Relaxed structures from a DFT study of interstitial Ga near the interface of amorphous Al2O3 on amorphous InGa3Zn2O8

They can include metastable forms and reference structures, such as a clean host or a free molecule. Learned potentials proposed many of the starting structures, and made any amorphous part.

A periodic cell (Al52Ga31In10O158Zn20, net moment 1 μB), relaxed in r2SCAN:
271
Lattice="11 0 0 0 11 0 0 0 25.3497" pbc="T T T"
Ga 8.351 3.982 0.226
O 7.856 9.373 0.197
O 0.255 9.892 0.286
In 2.47 3.918 0.49
Zn 3.524 0.674 0.694
O 5.58 7.16 0.706
Zn 7.557 0.339 0.788
Ga 9.559 9.093 0.949
Ga 5.5 5.22 0.999
Ga 3.396 7.346 1.016
O 5.72 3.188 1.217
O 3.646 5.477 1.184
O 8.921 5.522 1.153
O 1.479 7.724 1.193
In 10.967 6.186 1.273
O 8.939 2.866 1.576
O 2.924 2.274 1.683
Zn 10.882 2.842 1.709
O 3.256 10.067 1.701
O 0.301 0.963 1.764
Zn 1.4 9.707 1.92
O 8.944 10.557 2.131
O 6.227 0.345 2.205
O 0.784 4.435 2.301
O 9.842 7.808 2.33
Ga 5.997 2.096 2.633
O 5.982 5.509 2.818
Zn 8.275 6.425 2.785
O 3.906 7.813 2.783
O 7.213 8.019 3.058
Ga 10.238 0.365 3.199
Zn 8.684 3.683 3.279
Ga 5.595 7.287 3.356
Ga 3.821 9.836 3.432
Ga 2.793 2.005 3.475
In 7.251 10.02 3.514
O 0.349 9.827 3.608
O 0.915 6.697 3.822
O 4.612 2.54 3.873
O 7.263 2.473 3.914
Zn 4.752 4.578 3.936
Ga 10.689 8.062 3.97
O 2.837 0.32 4.102
Ga 1.241 4.792 4.073
O 9.979 1.917 4.238
O 8.711 5.26 4.298
Zn 2.754 7.122 4.33
O 5.379 9.741 4.396
O 1.721 2.937 4.588
O 3.071 5.208 4.671
O 8.703 10.714 4.885
O 2.918 8.896 5.036
Zn 1.585 10.343 5.134
Ga 8.289 1.553 5.194
O 5.14 7.211 5.174
Ga 5.452 2.446 5.579
O 5.888 4.251 5.629
O 10.026 8.004 5.649
O 0.497 4.707 5.819
Zn 10.694 2.903 5.864
O 6.625 1.113 6.048
Ga 4.582 8.843 5.982
In 7.812 5 6.209
Zn 4.806 5.848 6.427
O 8.729 2.884 6.488
In 2.418 3.878 6.551
Zn 10.744 6.333 6.605
O 4.013 2.425 6.743
In 9.142 9.607 6.689
O 0.554 10.303 6.705
O 4.52 10.445 6.993
O 7.102 9.174 7.183
O 0.942 2.456 7.434
Ga 6.304 10.813 7.363
O 9.187 5.754 7.5
O 1.333 7.059 7.479
O 6.332 6.003 7.649
Zn 1.543 0.602 7.741
O 3.642 5.094 7.758
O 4.223 8.044 7.786
Ga 0.858 8.753 7.786
O 8.87 0.281 8.056
Ga 4.444 1.923 8.455
In 8.046 2.231 8.478
O 10.121 8.902 8.512
O 6.135 1.174 8.671
Zn 2.899 6.716 8.693
Ga 3.869 9.785 8.685
In 6.211 7.831 8.756
O 3.151 0.74 8.912
O 2.039 9.524 8.915
Ga 5.475 4.833 8.955
O 7.145 4.004 9.145
Ga 0.38 2.732 9.212
Zn 8.797 5.125 9.256
O 9.662 3.228 9.527
O 5.504 9.702 9.621
O 0.258 0.882 9.741
O 4.527 3.298 9.667
O 1.642 3.961 9.793
Ga 9.616 10.904 9.754
Ga 9.521 7.92 9.942
O 4.887 6.315 9.954
O 7.792 7.353 10.005
Zn 1.903 0.035 10.364
O 10.069 6.236 10.394
Zn 6.332 0.227 10.542
O 8.23 0.975 10.557
O 2.138 6.949 10.61
Ga 3.102 3.359 10.809
O 9.838 9.478 11.021
In 0.787 5.418 11.134
O 3.024 9.823 11.318
O 2.485 1.774 11.535
In 9.156 2.567 11.635
Zn 7.902 6.291 11.72
Ga 4.481 6.371 11.745
Ga 2.234 8.306 11.883
O 5.353 1.045 12.025
O 0.031 3.502 11.964
O 3.548 4.693 12.031
O 8.287 4.454 12.166
O 6.131 6.853 12.426
Zn 3.703 0.207 12.483
Ga 1.103 1.575 12.792
O 10.322 1.1 12.872
Ga 9.899 9.099 12.858
O 3.547 7.482 12.955
O 8.565 7.807 12.997
O 0.689 8.338 13.014
O 0.653 5.641 13.272
Ga 6.214 1.884 13.367
O 2.002 0.087 13.491
Ga 6.795 8.223 13.506
O 8.055 2.124 13.625
O 6.022 3.691 13.672
Al 0.094 4.048 13.662
Zn 4.145 4.151 13.74
O 6.612 10.017 13.728
Al 7.87 4.071 13.834
O 1.319 2.856 14.078
Al 0.763 7.051 14.266
O 9.771 10.014 14.458
Ga 9.495 0.932 14.595
O 9.61 3.999 14.61
O 7.57 5.583 14.806
Al 3.807 7.503 14.773
O 4.267 5.71 15.008
O 5.547 1.356 15.076
O 5.836 7.612 15.076
O 3.441 9.3 15.071
Al 2.08 10.481 15.11
Al 6.517 10.841 15.248
O 2.162 6.801 15.255
O 10.415 7.27 15.351
O 3.357 3.436 15.492
Al 5.941 5.789 15.604
Al 8.841 6.5 15.719
Al 1.581 2.536 15.825
O 8.094 0.393 15.862
Al 2.633 5.149 15.88
O 2.394 0.958 16.022
O 10.648 1.89 15.995
Al 10.042 8.985 15.954
O 0.774 9.661 16.03
Al 4.871 2.696 16.13
O 0.947 4.299 16.133
O 8.347 8.214 16.092
Al 9.937 3.585 16.384
O 5.898 4.122 16.464
O 5.831 9.82 16.488
Al 6.665 8.217 16.711
Al 4.168 9.366 16.698
O 9.093 5.193 16.941
O 8.213 2.874 16.95
O 4.195 7.665 17.025
O 6.781 6.373 17.166
Al 7.413 4.421 17.345
Al 8.072 1.199 17.435
O 4.458 1.952 17.638
O 2.771 5.323 17.629
O 3.038 10.204 17.638
Al 1.296 9.618 17.745
O 1.72 2.539 17.781
Al 2.844 1.027 17.891
O 10.325 9.07 18.073
O 10.465 3.469 18.19
Al 1.297 4.356 18.2
Al 3.029 6.994 18.151
O 1.556 7.957 18.209
O 6.66 0.627 18.338
O 9.53 0.675 18.314
Al 0.089 1.751 18.321
O 6.967 8.552 18.444
O 1.051 0.201 18.555
O 0.234 5.751 18.562
Al 9.578 5.113 18.904
Al 7.352 6.845 18.918
Al 10.899 7.451 18.916
O 7.618 4.786 19.074
O 9.106 6.891 19.097
Al 5.254 1.572 19.201
Al 9.544 10.171 19.297
Al 6.477 10.065 19.35
O 3.517 0.962 19.653
O 4.838 9.353 19.66
O 3.567 6.829 19.803
O 1.927 4.289 20.042
O 6.05 6.436 20.058
O 0.487 1.921 20.179
Ga 9.032 2.414 20.206
O 6.043 2.913 20.175
O 8.05 10.088 20.223
Al 1.071 0.165 20.433
Al 6.22 4.712 20.532
O 5.781 0.449 20.627
O 0.351 7.52 20.632
Al 5.001 7.829 20.647
O 2.211 9.78 20.582
O 9.849 4.722 20.672
O 10.529 10.326 20.724
Al 3.898 10.499 20.676
Al 3.031 5.496 20.796
Al 1.359 3.058 21.199
O 4.446 4.599 21.376
Al 0.225 5.881 21.493
Al 1.854 8.196 21.53
Al 6.532 1.784 21.556
O 6.357 8.508 21.625
O 1.936 6.275 21.942
O 3.692 8.248 21.897
Al 7.656 9.557 21.884
O 8.245 2.149 22.059
O 7.262 4.938 22.052
O 1.06 0.453 22.226
O 2.727 2.482 22.233
Al 9.009 4.674 22.265
O 0.478 4.033 22.376
O 3.976 10.961 22.493
Al 10.708 10.195 22.563
Al 4.154 3.438 22.697
O 9.877 6.215 22.65
O 9.167 9.099 22.692
O 7.085 0.004 22.913
O 5.644 2.496 22.887
Al 2.528 0.852 23.034
O 0.899 8.858 23.022
O 4.998 6.343 23.41
Al 8.421 1.177 23.535
Al 6.581 5.776 23.486
Al 4.245 7.878 23.503
Al 9.285 7.561 23.57
Al 5.379 10.759 23.6
O 9.998 0.429 23.872
O 9.301 3.983 23.926
O 7.626 7.111 24.039
Al 0.083 3.948 24.073
O 5.403 9.1 24.18
O 4.034 3.499 24.453
O 2.913 8 24.637
O 2.101 0.559 24.68
Al 5.704 2.594 24.802
O 6.654 4.579 24.844
Al 1.101 8.399 24.785
O 5.104 0.869 24.927
O 7.543 1.886 24.885
O 0.942 5.159 24.997
O 10.323 7.71 24.981
O 0.459 2.566 25.068
Al 6.631 8.194 25.102
Al 0.399 0.736 25.249

A periodic cell (Al52Ga31In10O158Zn20, charge +1), relaxed in r2SCAN:
271
Lattice="11 0 0 0 11 0 0 0 25.3497" pbc="T T T"
Ga 8.347 3.961 0.231
O 7.849 9.369 0.217
O 0.248 9.889 0.296
In 2.474 3.918 0.485
Zn 3.52 0.678 0.691
Zn 7.542 0.328 0.782
O 5.597 7.167 0.752
Ga 5.505 5.223 0.999
Ga 3.385 7.341 1.024
Ga 9.555 9.087 0.955
O 5.723 3.184 1.224
O 3.649 5.475 1.195
O 8.913 5.502 1.175
O 1.47 7.717 1.204
In 10.953 6.182 1.263
O 8.938 2.854 1.593
O 2.92 2.28 1.69
Zn 10.884 2.849 1.704
O 3.25 10.085 1.719
O 0.303 0.969 1.764
Zn 1.401 9.699 1.918
O 8.939 10.55 2.149
O 6.228 0.341 2.215
O 0.766 4.445 2.321
O 9.839 7.799 2.341
Ga 5.998 2.091 2.636
O 5.982 5.5 2.827
Zn 8.274 6.421 2.798
O 3.895 7.82 2.789
O 7.219 8.007 3.111
Ga 10.246 0.367 3.184
Zn 8.659 3.693 3.272
Ga 5.587 7.282 3.338
Ga 3.816 9.847 3.445
Ga 2.789 2.006 3.477
In 7.247 10.014 3.517
O 0.345 9.827 3.61
O 4.612 2.538 3.878
O 7.257 2.464 3.931
Zn 4.745 4.573 3.93
O 0.92 6.703 3.864
Ga 10.69 8.064 3.974
O 2.833 0.33 4.123
Ga 1.237 4.799 4.084
O 9.985 1.883 4.262
O 8.708 5.248 4.315
Zn 2.765 7.124 4.344
O 5.373 9.758 4.41
O 1.718 2.937 4.596
O 3.073 5.199 4.683
O 8.669 10.699 4.916
O 2.908 8.905 5.047
Zn 1.573 10.349 5.135
Ga 8.293 1.543 5.201
O 5.111 7.218 5.164
Ga 5.463 2.447 5.574
O 5.891 4.253 5.634
O 10.024 8.005 5.653
O 0.503 4.698 5.836
Zn 10.703 2.894 5.862
Ga 4.572 8.85 5.984
O 6.633 1.13 6.082
In 7.805 4.99 6.222
Zn 4.799 5.852 6.416
O 8.743 2.872 6.495
In 2.424 3.866 6.546
Zn 10.741 6.33 6.601
O 4.026 2.43 6.745
In 9.136 9.598 6.696
O 0.533 10.305 6.698
O 4.516 10.449 7.002
O 7.101 9.177 7.201
O 0.953 2.444 7.441
Ga 6.297 10.811 7.372
O 9.184 5.75 7.498
O 1.334 7.06 7.47
O 6.319 6.015 7.643
O 3.637 5.092 7.75
Zn 1.529 0.578 7.766
O 4.213 8.052 7.798
Ga 0.852 8.75 7.771
O 8.878 0.274 8.068
Ga 4.451 1.925 8.456
In 8.047 2.219 8.475
O 10.119 8.885 8.499
O 6.137 1.172 8.684
Zn 2.894 6.712 8.69
Ga 3.863 9.792 8.694
In 6.199 7.832 8.763
O 3.158 0.751 8.918
Ga 5.465 4.836 8.94
O 2.022 9.565 8.883
O 7.14 4.001 9.087
Ga 0.38 2.736 9.212
Zn 8.792 5.123 9.255
O 9.659 3.223 9.521
O 5.504 9.707 9.623
O 0.259 0.884 9.736
O 4.527 3.304 9.662
O 1.639 3.963 9.789
Ga 9.617 10.913 9.764
Ga 9.516 7.917 9.934
O 4.881 6.309 9.952
O 7.79 7.344 9.99
Zn 1.913 0.057 10.376
O 10.069 6.234 10.38
Zn 6.328 0.23 10.55
O 8.231 0.983 10.555
O 2.118 6.955 10.591
Ga 3.101 3.36 10.807
O 9.832 9.48 11.005
In 0.782 5.42 11.137
O 3.026 9.816 11.295
O 2.479 1.775 11.524
In 9.163 2.569 11.643
Zn 7.9 6.298 11.721
Ga 4.487 6.364 11.749
Ga 2.233 8.302 11.875
O 5.346 1.045 12.021
O 0.026 3.516 11.961
O 3.544 4.692 12.026
O 8.273 4.455 12.141
O 6.132 6.864 12.414
Zn 3.712 0.182 12.489
Ga 1.109 1.568 12.796
O 10.327 1.095 12.852
O 3.543 7.48 12.943
Ga 9.899 9.105 12.851
O 8.561 7.82 12.971
O 0.684 8.338 12.995
O 0.657 5.647 13.264
Ga 6.211 1.887 13.363
O 2.008 0.076 13.478
Ga 6.793 8.229 13.505
O 8.055 2.126 13.601
O 6.02 3.696 13.648
Al 0.102 4.053 13.669
Zn 4.141 4.15 13.741
O 6.606 10.025 13.716
Al 7.867 4.081 13.818
O 1.331 2.857 14.063
Al 0.759 7.057 14.26
O 9.772 10.02 14.447
Ga 9.496 0.936 14.588
O 9.603 4.003 14.593
O 7.567 5.594 14.787
Al 3.805 7.505 14.771
O 4.265 5.712 14.998
O 5.545 1.361 15.067
O 5.833 7.617 15.066
O 3.442 9.303 15.059
Al 2.08 10.481 15.108
O 2.159 6.806 15.245
Al 6.515 10.844 15.242
O 10.406 7.275 15.336
O 3.356 3.439 15.486
Al 5.94 5.792 15.597
Al 8.835 6.503 15.717
Al 1.577 2.537 15.817
O 8.092 0.397 15.851
Al 2.626 5.152 15.873
Al 10.038 8.989 15.949
O 2.392 0.961 16.011
O 10.639 1.893 15.959
O 0.771 9.661 16.022
Al 4.868 2.698 16.128
O 0.939 4.299 16.106
O 8.342 8.221 16.079
Al 9.931 3.583 16.373
O 5.901 4.123 16.449
O 5.828 9.823 16.48
Al 6.663 8.221 16.706
Al 4.165 9.367 16.691
O 8.212 2.873 16.942
O 9.09 5.191 16.931
O 4.188 7.664 17.012
O 6.783 6.376 17.155
Al 7.411 4.418 17.34
Al 8.072 1.199 17.43
O 4.455 1.953 17.635
O 2.762 5.324 17.621
O 3.034 10.205 17.628
Al 1.291 9.619 17.74
O 1.713 2.54 17.771
Al 2.841 1.028 17.887
Al 3.025 6.995 18.147
O 10.321 9.072 18.065
O 10.464 3.467 18.18
Al 1.296 4.355 18.204
O 1.553 7.958 18.205
O 6.66 0.63 18.335
O 9.53 0.675 18.308
Al 0.089 1.753 18.338
O 6.964 8.554 18.438
O 1.051 0.201 18.555
O 0.232 5.748 18.563
Al 9.574 5.111 18.9
Al 7.35 6.847 18.912
Al 10.896 7.451 18.912
O 7.615 4.785 19.069
O 9.104 6.891 19.088
Al 5.252 1.576 19.199
Al 6.476 10.068 19.345
Al 9.541 10.17 19.294
O 3.517 0.963 19.649
O 4.84 9.354 19.665
O 3.565 6.828 19.798
O 1.931 4.284 20.041
O 6.051 6.44 20.057
O 0.49 1.919 20.183
Ga 9.029 2.413 20.208
O 6.038 2.918 20.177
O 8.046 10.082 20.223
Al 1.072 0.16 20.435
Al 6.219 4.716 20.533
O 5.78 0.453 20.627
O 0.345 7.522 20.63
Al 4.999 7.83 20.648
O 2.216 9.779 20.589
O 9.842 4.721 20.671
O 10.528 10.324 20.723
Al 3.902 10.505 20.675
Al 3.028 5.498 20.795
Al 1.36 3.058 21.202
O 4.447 4.611 21.39
Al 0.217 5.882 21.488
Al 1.852 8.192 21.53
Al 6.527 1.79 21.556
O 6.35 8.502 21.641
O 1.928 6.272 21.94
O 3.689 8.231 21.903
Al 7.651 9.554 21.885
O 8.241 2.155 22.063
O 7.259 4.939 22.057
O 1.057 0.45 22.229
O 2.726 2.48 22.239
Al 9.006 4.668 22.267
O 0.472 4.028 22.376
O 3.977 10.957 22.498
Al 10.705 10.191 22.561
Al 4.152 3.439 22.7
O 9.876 6.21 22.654
O 9.164 9.098 22.697
O 7.086 0.001 22.92
O 5.642 2.496 22.893
Al 2.526 0.848 23.034
O 0.894 8.854 23.027
Al 8.42 1.177 23.535
Al 6.582 5.774 23.492
O 4.998 6.343 23.464
Al 4.241 7.878 23.51
Al 9.283 7.559 23.57
Al 5.379 10.755 23.604
O 9.997 0.429 23.878
O 9.299 3.982 23.935
Al 0.082 3.947 24.072
O 7.627 7.107 24.051
O 5.398 9.099 24.194
O 4.035 3.495 24.459
O 2.099 0.556 24.683
O 2.91 8.003 24.651
Al 5.703 2.592 24.805
Al 1.096 8.398 24.787
O 5.11 0.864 24.937
O 7.548 1.888 24.893
O 6.655 4.575 24.854
O 0.941 5.155 25.004
O 10.316 7.706 24.989
O 0.461 2.568 25.075
Al 6.627 8.189 25.108
Al 0.395 0.735 25.245

A periodic cell (Al52Ga31In10O158Zn20, charge +2, net moment 1 μB), relaxed in r2SCAN:
271
Lattice="11 0 0 0 11 0 0 0 25.3497" pbc="T T T"
Ga 8.372 3.97 0.223
O 7.898 9.387 0.197
O 0.284 9.897 0.298
In 2.523 3.923 0.462
Zn 3.592 0.679 0.701
O 5.615 7.17 0.697
Zn 7.603 0.362 0.77
Ga 9.595 9.1 0.94
Ga 5.539 5.226 0.991
Ga 3.449 7.354 1
O 8.963 5.508 1.145
O 5.798 3.196 1.216
O 3.686 5.482 1.173
O 1.521 7.727 1.191
In 0.005 6.197 1.266
O 8.974 2.855 1.575
O 2.977 2.292 1.673
Zn 10.914 2.868 1.692
O 3.3 10.082 1.712
O 0.347 0.994 1.76
Zn 1.451 9.696 1.917
O 8.981 10.566 2.135
O 6.263 0.341 2.182
O 0.82 4.446 2.288
O 9.873 7.809 2.314
Ga 6.022 2.085 2.624
O 6.013 5.506 2.812
Zn 8.307 6.415 2.768
O 3.946 7.816 2.775
O 7.251 8.008 3.061
Ga 10.288 0.377 3.173
Zn 8.68 3.67 3.267
Ga 5.629 7.281 3.349
Ga 3.859 9.844 3.438
Ga 2.814 2.001 3.456
In 7.28 10.012 3.481
O 0.379 9.833 3.598
O 0.941 6.7 3.817
O 7.284 2.441 3.918
O 4.636 2.528 3.862
Zn 4.773 4.566 3.91
Ga 10.718 8.068 3.953
O 2.867 0.326 4.107
Ga 1.269 4.796 4.059
O 10.001 1.876 4.26
O 8.722 5.241 4.287
Zn 2.786 7.122 4.297
O 5.418 9.752 4.402
O 1.744 2.938 4.571
O 3.101 5.206 4.661
O 8.676 10.684 4.911
O 2.95 8.89 5.023
Zn 1.618 10.335 5.124
Ga 8.304 1.525 5.198
O 5.176 7.205 5.167
Ga 5.461 2.429 5.569
O 5.894 4.233 5.613
O 10.052 7.995 5.628
O 0.518 4.701 5.803
Zn 10.691 2.916 5.85
Ga 4.613 8.832 5.97
O 6.646 1.132 6.098
In 7.803 4.991 6.185
Zn 4.801 5.834 6.401
O 8.741 2.872 6.479
In 2.428 3.854 6.522
Zn 10.753 6.319 6.592
O 4.017 2.402 6.731
In 9.113 9.556 6.668
O 0.593 10.291 6.697
O 4.523 10.428 6.994
O 7.082 9.141 7.197
O 0.94 2.458 7.422
Ga 6.306 10.792 7.367
O 9.179 5.749 7.465
O 1.339 7.035 7.482
O 6.321 5.965 7.634
Zn 1.529 0.608 7.72
O 3.643 5.059 7.734
O 4.224 8.021 7.764
Ga 0.873 8.738 7.763
O 8.831 0.245 8.034
Ga 4.421 1.889 8.444
In 8.011 2.205 8.435
O 10.117 8.857 8.443
O 6.107 1.14 8.685
Zn 2.912 6.69 8.668
Ga 3.858 9.752 8.671
In 6.184 7.785 8.755
O 3.118 0.712 8.895
Ga 5.448 4.791 8.932
O 2.042 9.453 8.947
O 7.124 3.966 9.13
Ga 0.361 2.718 9.197
Zn 8.769 5.128 9.223
O 9.635 3.208 9.477
O 5.478 9.659 9.637
O 0.227 0.855 9.692
O 4.495 3.258 9.664
Ga 9.575 10.899 9.728
O 1.631 3.92 9.793
O 4.872 6.273 9.922
O 7.805 7.223 9.935
Ga 9.518 7.853 9.851
Zn 1.869 0.013 10.343
O 10.157 6.211 10.294
Zn 6.276 0.216 10.546
O 8.195 0.962 10.532
O 2.272 6.883 10.68
Ga 3.078 3.297 10.821
O 9.778 9.427 10.929
In 0.815 5.386 11.14
O 2.962 9.827 11.349
O 2.411 1.733 11.553
In 9.098 2.607 11.554
Zn 7.736 6.266 11.697
Ga 4.307 6.388 11.684
O 10.979 3.489 11.937
Ga 2.195 8.31 11.911
O 5.253 1.041 12.003
O 3.481 4.656 12.029
O 8.236 4.463 12.156
O 5.986 6.885 12.368
Zn 3.618 0.193 12.53
Ga 9.825 8.972 12.733
O 10.242 1.105 12.789
Ga 1.041 1.534 12.831
O 8.434 7.781 12.915
O 3.467 7.487 13.01
O 0.604 8.263 12.952
Ga 6.08 1.914 13.336
O 0.634 5.583 13.27
O 7.937 2.073 13.502
Ga 6.677 8.23 13.461
O 1.919 0.056 13.551
Al 0.024 4.003 13.641
O 5.974 3.716 13.67
O 6.542 10.034 13.713
Al 7.825 4.073 13.827
Zn 4.099 4.223 13.76
O 1.23 2.821 14.108
Al 0.72 7.001 14.241
Ga 9.178 0.79 14.293
O 9.684 9.965 14.284
O 9.549 3.893 14.602
O 7.543 5.586 14.797
Al 3.741 7.524 14.822
O 4.218 5.74 15.048
O 5.464 1.383 15.061
O 5.81 7.633 15.075
O 3.359 9.313 15.138
Al 2.006 10.504 15.2
Al 6.396 10.851 15.236
O 2.09 6.814 15.282
O 10.329 7.265 15.259
O 3.297 3.469 15.504
Al 5.91 5.812 15.606
O 8.03 0.39 15.78
Al 8.766 6.52 15.764
Al 9.983 8.99 15.769
Al 1.556 2.574 15.863
Al 2.567 5.175 15.924
O 2.365 0.99 16.073
Al 4.811 2.725 16.146
O 8.337 8.274 16.103
O 0.628 9.711 16.092
O 10.748 1.941 16.212
O 0.889 4.332 16.174
Al 9.94 3.607 16.402
O 5.863 4.146 16.464
O 5.761 9.835 16.501
Al 6.638 8.253 16.715
Al 4.097 9.377 16.77
O 8.189 2.869 16.912
O 9.096 5.199 16.945
O 4.171 7.667 17.045
O 6.825 6.409 17.129
Al 7.399 4.41 17.321
Al 8.037 1.193 17.381
O 4.434 1.961 17.652
O 2.744 5.338 17.671
O 2.929 10.206 17.677
Al 1.176 9.607 17.843
Al 2.807 1.052 17.941
O 1.72 2.591 17.859
Al 0.015 1.72 18.032
Al 3.014 7.004 18.191
O 1.523 7.92 18.224
O 6.644 0.631 18.307
O 9.462 0.69 18.314
O 10.371 3.434 18.281
Al 1.318 4.357 18.307
O 10.373 9.067 18.326
O 6.977 8.562 18.444
O 0.991 0.279 18.606
O 0.207 5.69 18.735
Al 7.361 6.854 18.923
O 7.578 4.789 19.038
Al 9.534 5.051 18.963
Al 10.897 7.422 19.04
Al 5.255 1.585 19.201
O 9.104 6.83 19.228
Al 6.486 10.087 19.345
Al 9.543 10.231 19.37
O 4.842 9.381 19.634
O 3.506 0.99 19.687
O 3.577 6.881 19.842
O 6.052 6.447 20.048
O 2.012 4.337 20.112
O 6.103 2.907 20.151
O 8.04 10.111 20.24
O 0.406 2.022 20.366
Ga 9.479 2.431 20.368
Al 1.061 0.239 20.475
Al 6.252 4.713 20.509
O 5.794 0.457 20.612
Al 5.042 7.868 20.635
O 2.195 9.83 20.569
O 9.604 4.307 20.675
O 0.458 7.502 20.732
Al 3.909 10.509 20.693
O 10.505 10.443 20.806
Al 3.124 5.541 20.856
Al 1.434 3.139 21.265
O 4.515 4.59 21.378
Al 6.613 1.78 21.504
Al 1.94 8.285 21.552
O 6.392 8.514 21.621
Al 0.437 6 21.747
O 3.757 8.386 21.89
Al 7.686 9.565 21.891
O 8.361 2.108 21.973
O 7.245 4.957 22.063
O 2.129 6.357 22.08
O 1.117 0.463 22.274
O 2.757 2.524 22.294
Al 8.969 4.674 22.276
O 0.539 4.198 22.375
O 4.017 0.01 22.504
O 9.86 6.223 22.554
Al 10.743 10.219 22.605
Al 4.241 3.428 22.692
O 9.2 9.109 22.703
O 7.133 0.029 22.9
O 5.735 2.487 22.864
O 0.944 8.882 23.038
Al 2.575 0.877 23.072
O 5 6.391 23.383
Al 8.474 1.184 23.509
Al 6.574 5.808 23.482
Al 4.28 7.938 23.494
Al 9.3 7.564 23.555
Al 5.428 10.798 23.593
O 10.039 0.444 23.896
O 9.335 3.993 23.913
O 7.65 7.12 24.036
Al 0.11 3.976 24.079
O 5.453 9.139 24.18
O 4.115 3.509 24.446
O 2.959 8.046 24.643
O 2.151 0.567 24.715
Al 5.77 2.612 24.793
O 6.684 4.599 24.833
Al 1.144 8.415 24.793
O 5.169 0.892 24.934
O 7.61 1.92 24.857
O 0.511 2.585 25.041
O 0.982 5.183 24.985
O 10.367 7.698 24.95
Al 6.666 8.216 25.1
Al 0.446 0.749 25.256
